We ran hybrid DFT (HSE06) on a pair made of a carbon-on-silicon substitution and a potassium interstitial in α-quartz SiO₂ in P3₂21, trigonal (charge 0, spin 1/2, about C1 symmetry, nucleus: Si with 4 O at 1.60 to 1.62 Å, 2.86 Å from the atom with the most spin) (remark: the isotropic part lacks core polarization) and found that its weakest principal silicon-29 hyperfine coupling is -37.3 MHz, its median-magnitude eigenvalue of A(²⁹Si) is -37.5 MHz and its silicon-29 hyperfine interaction along the principal axis of strongest coupling is -47.1 MHz. We ran r2SCAN+rVV10//rev-vdW-DF2 on the reaction SiH3CH3* → CH3* + SiH3* on Ni/Si-terminated NiSi(111) precovered with 1.9 Me-amd per nm² (1.54 nm² cell, Me-amd: N,N'-dimethylacetamidinate) (remark: not checked against measurements; the layer rearranges into a higher form than its reference, and a lower one may exist; the search may have missed a lower arrangement of the layer) and found that its ΔE_rxn (species adsorbed separately) is -0.61 eV. When Co_Al at the coincidence-site-lattice interface between Al-terminated θ-CuAl₂(001) and N-terminated WC-type TaN(0001) (solute occupying the most compressed Al site, one per 1.08 nm², surface cells matched 3:15, rotated by 15°, TaN strained 0.1% and -3.7%) is calculated with DFT (r2SCAN) (remark: not checked against measurements; an idealized interface, with no sites tried inside the TaN), the E_seg vs. substitutional solute in bulk CuAl₂ (E_seg < 0: segregation favored) is 0.73 eV. We ran DFT (r2SCAN) on Li_i at the Ga-terminated core of the 90° Shockley partial in GaAs in F4̄3m, cubic (Burgers vector 1/6⟨112⟩, line along ⟨110⟩, glide plane (111), core structure: glide set, with the double-period reconstruction, one defect per 16.0 Å of line) and found that its nearest-neighbour distance of Li in the bulk, charge state +1 is 2.50 Å and its q_Löwdin(Li), bulk, defect charge +1 is 0.76 e. We ran DFT (r2SCAN) on N on O's site next to interstitial H in α-SnO in P4/nmm (charge 0, atom: O with 4 Sn at 2.10 to 2.26 Å, 4.0 Å from the defect) and found that its net Bader charge on O in the ground state is -1.31 e and its change in O Bader charge relative to the perfect crystal is 0.01 e. We ran r2SCAN+rVV10 on non-polar orthorhombic (Pbcn) HfO2 with Y on 6.25% of the cation sites and compensating vacancies on 1.56% of the O sites, with the dopants filling adjacent cation planes in turn, normal to the polar phase's c axis (stress-free, Hf30Y2O63 cell) and found that its mean net Bader charge of Y is 2.23 e, its mean net Bader charge of Hf is 2.73 e and its mean net Bader charge of O is -1.37 e. When [CH₃][N]1[Si]2[N]([CH₃])[C]12[CH₃](ads) → cyclo[C(CH₃)(NCH₃)N(CH₃)Si](ads) on Co(0001) is calculated with rev-vdW-DF2 (remark: further bonds break past the saddle), the d_TS(N-Si), breaking bond is 2.53 Å, the transition-state imaginary-mode wavenumber with immobile slab atoms, sign dropped is 41 1/cm, the Bader charge on the adsorbate in the transition state (net) is 0.42 e and the ZPE correction to E_a,fwd is 0.00 eV. We ran hybrid DFT (HSE06) on Tc on Hf's site in monoclinic HfO2 in P21/c (charge -1, spin 1, about C1 symmetry, nucleus: O with 3 Hf at 2.08 to 2.13 Å, 2.66 Å from the atom with the most spin) and found that its smallest-magnitude principal value of the ¹⁷O hyperfine tensor is -11.2 MHz, its intermediate-magnitude principal value of the ¹⁷O hyperfine tensor is -11.7 MHz, its principal component of A(¹⁷O) with the largest absolute value is -20.4 MHz and its A_iso^core(¹⁷O) is 2.17 MHz. We ran RPBE on r2SCAN geometries on the recoil ejection of SO2 from the surface of monolayer MoS₂ decorated with O at 11.5 per nm² (center-of-mass impulse on SO₂ along the outward normal, with its S atom 3.55 Å below the highest atom and 2 S-O bonds to the substrate, cell area 1.40 nm², T = 0 K) (remark: not checked against measurements) and found that its energy to remove a neutral SO₂ fragment to infinity without any relaxation is 3.22 eV. When the reaction Zr* + F* + Sn(acac)2(g) → Zr(acac)* + SnF(acac)(g) at a top Zr atom (originally bonded to 6 F; already out on the surface, 6.4 Å from its lattice site) on surface-fluorinated monoclinic ZrO₂(1̄11) (F coverage: 18.0 atoms/nm²) (on a reconstructed surface, cell area 1.33 nm²) is calculated with HSE06-D3(BJ)//r2SCAN+rVV10 (remark: not checked against measurements; includes a rearrangement of the surface; the surface has many rebuilt forms, and lower ones may exist; the surface is metastable, as it has a lower form), the ΔE_uptake of the ligand is -1.25 eV. We ran HSE06 on r2SCAN geometries on substitutional Ni on the Si site at the Si core of a Lomer dislocation in SiC in F4̄3m, cubic (Burgers vector 1/2⟨110⟩, line along ⟨110⟩, glide plane (001), core structure: 5/7 ring, one defect per 12.3 Å of line) (remark: the same calculation in r2SCAN missed its lab check in Si; the crystal between the cell's cores is strongly sheared) and found that its binding energy to the dislocation (positive = attractive) at a Fermi level 0.34 eV above the VBM is 1.65 eV and its binding energy to the dislocation (positive = attractive) at a Fermi level 2.18 eV above the VBM is 1.28 eV. We ran DFT (LDA) on TiO₂ in the rutile structure with Y on 2 of the Ti sites and 1 O site left vacant in 8 formula units (film orientation: (101), in-plane lattice: clamped to SnO₂, space group: P1, configuration: lowest in energy found, axes: ideal rutile cell) (remark: not checked against measurements; the film keeps a shear from its dopants' order) and found that its cell length a is 4.741 Å, its b is 4.733 Å and its lattice parameter c is 3.098 Å. We ran RPBE on rescaled r2SCAN geometries on a self-supporting film (orientation (111), thickness 1.18 nm) of Mo in Im3̄m, cubic (13-atomic-layer slab, ordered N adsorption on the top side at a coverage of 5.8 × 10¹⁴ atoms/cm², conduction along [12̄1] at 300 K) (remark: not checked against measurements) and found that its ballistic conductance per unit width at E − E_F = -0.2 eV is 8.06 G₀/nm, its ballistic conductance per unit width at E − E_F = -0.1 eV is 8.61 G₀/nm, its ballistic conductance per unit width at E − E_F = +0.1 eV is 5.42 G₀/nm and its ballistic conductance per unit width at E − E_F = +0.2 eV is 5.67 G₀/nm. We ran r2SCAN+rVV10 on an F atom (bonded to Ti, and to Ru of the surface; F-Ti 1.93 Å, F-surface Ru 2.19 Å; one of 2 alike) of intact adsorbed TiF4 on clean (0001) surface of ruthenium (0.99 nm⁻² coverage) and found that its height above the topmost non-hydrogen atom of the adsorbate-free surface is 2.2 Å. When the reaction (CH3)3CNH2* → CH3C(CH2)(CH3)NH2* + H* on Rh(111) precovered with 1.9 (Cp) per nm² (1.57 nm² cell) is calculated with harmonic transition-state theory on optB88-vdW//rev-vdW-DF2 (remark: the same calculation in rev-vdW-DF2 missed its lab check on clean surfaces' barriers; may be too fast, as any rise to the separated fragments isn't counted), the base-10 logarithm of the forward reaction rate constant in s⁻¹ at 200 °C is 4.1, the base-10 logarithm of the forward reaction rate constant in s⁻¹ at 300 °C is 5.5 and the base-10 logarithm of the forward reaction rate constant in s⁻¹ at 400 °C is 6.5. When the vapor-phase ligand metathesis of TiH₃F with SiH₄ giving TiH₄ and SiH₃F is calculated with r2SCAN-D4//ωB97X-D3(BJ) (remark: not checked against measurements), the Δ_rH(298 K) is 132.7 kJ/mol. We ran B3LYP-D4/C-PCM on the SiH(OH)-Si bond along an edge of a ten-atom silicon cage with H caps, as on Si(100), under aqueous H₂O₂/NH₃ oxidation (extra explicit H2O: 3, etchant: 1 M and preassociated, oxidation: multistep) (remark: this method missed its lab check) and found that its ΔG(lower → upper point) at T = 25 °C using the barrier-determining pair from ωB97M-V is 57.8 kJ/mol. We ran r2SCAN+rVV10 on 2D NbOI₂ (monolayer, NbOI₂ prototype) (at -2% strain along the halogen-bridged axis with the other axis held, uniform polarization reversal at fixed lattice, at the transition state) (remark: not checked against measurements) and found that its shortest Nb–O bond length for 6-coordinate Nb is 1.84 Å, its distance from 6-coordinate Nb to its farthest O neighbor is 2.05 Å, its shortest Nb–I bond length for 6-coordinate Nb is 2.78 Å and its distance from 6-coordinate Nb to its farthest I neighbor is 2.88 Å. We ran PBEsol on r2SCAN geometries on silver hopping between interstitial positions in Ni₂Si in Pnma, orthorhombic (b is the shortest and c the longest lattice vector) (remark: not checked against measurements; the whole cell distorts, so it may depend on the cell's size) and found that its energy barrier for migration parallel to [010] is 1.39 eV, its E_m in the (100) plane is 1.61 eV, its migration energy for three-dimensional diffusion is 1.67 eV and its highest saddle-point energy along the Ag diffusion path relative to bulk Ag is 6.16 eV. We ran DFT-PBEsol on the band of the antisymmetric deformation of CH3 bonded to C (6 modes per cell) at the reacting site before the step O-SiH2(NHtBu)* + H2O → O-SiH2(OH)* + tBuNH2 (earlier: SiH2(NHtBu)2 binds at O-H and loses NHtBu as tBuNH2) on amorphous InGaZnO₄ with 6.9 OH/nm² (in-plane cell area of 1.2 nm²) (remark: such values missed their lab check in r2SCAN+rVV10; one small patch, and a learned potential made the glass) and found that its intensity-weighted mean harmonic frequency is 1423 1/cm. We ran DFT (r2SCAN) on a Ga atom (bonded to 4 O; 3.29 Å from the defect) at an O vacancy with one H 2.6 Å away (charge -1; as H on metal; the missing O was bonded to 3 Ga; the metals nearest to the vacant site are Ga at 1.4 Å, Ga at 1.6 Å, Ga at 2.2 Å, Ga at 3.4 Å and Zn at 3.4 Å) in amorphous Ga-Zn mixed oxide with a molar Ga-to-Zn ratio of 2:1 (remark: such values missed their lab check; a learned potential made the glass; metals trap two of the electrons) and found that its nuclear quadrupole coupling constant C_Q of ⁷¹Ga is -12.4 MHz and its η_Q is 0.80. When a sulfur substitutional in diamond cubic Si in Fd3̄m, cubic (neutral point defects, number density 1·10²⁰ cm⁻³) is calculated with r2SCAN + T-matrix and Boltzmann transport (remark: this method missed its lab check; rough, as its electronic state depends on the k-points; sensitive to a small gap between the defect's levels), the k_L (T = 300 K, boundary scattering length 20 nm) is 12.8 W/m·K, the k_L (T = 300 K, boundary scattering length 100 nm) is 22.2 W/m·K and the k_L (T = 300 K, boundary scattering length 1000 nm) is 30.7 W/m·K. When tin hopping between interstitial positions in MoP in P6̄m2, hexagonal is calculated with DFT (r2SCAN) (remark: not checked against measurements), the E_m in the (001) plane is 3.11 eV, the migration energy for three-dimensional diffusion is 3.26 eV, the highest saddle-point energy along the Sn diffusion path relative to bulk Sn is 10.74 eV, the energy of the true interstitial relative to the lowest-energy configuration, in which it occupies a host site is 2.91 eV and the activation energy for migration as a true interstitial, with no stop on a host atom's site is 0.36 eV. When BH₂ adsorbed on Ir(211) with an F precoverage of 12.8 nm⁻² (in-plane cell area 1.09 nm²) is calculated with rev-vdW-DF2 (remark: this method missed its lab check on clean surfaces; a bond is so stretched that an adsorbate may be little more than its pieces; the layer rearranges into a higher form than its reference, and a lower one may exist; an adsorbed state may be short-lived), the adsorption energy penalty vs. the clean surface (positive = weaker binding) is 0.59 eV.